Simulation summary

crystal  symmetry  functional  formation energy [eV/atom]
CeCuHf2N4  Cmcm  PET-OMat-S (machine-learned potential)  -1.40